Simulation summary

Compound; Case; Theory; Remark; Result
4H-SiC; C–Mg defect pair (C_{i}–Mg_{Si}), Si k-site, spin moment 1 μB at q = +1, 0 μB at q = 0, not the ground-state structure at q = 0 but a metastable one; HSE06; "it has rearranged away from the named sites; from an extrapolated curve; such barriers missed their lab check, and real ones can be far lower"; classical barrier for hole capture at charge state 0 (configuration-coordinate diagram) 0.06 eV
monoclinic HfO2; H–In defect pair (H_{i}–In_{Hf}), M_tot = 1 μ_B at q = -1, M_tot = 0 μ_B at q = -2, metastable state at q = -2; r2SCAN; "one charge is never the lowest (negative U); the pair isn't bound at some charges; one charge would lose its carrier to a band; such barriers missed their lab check, and real ones can be far lower"; classical e⁻ capture barrier (CCD curve crossing, q_initial = -1) 0.33 eV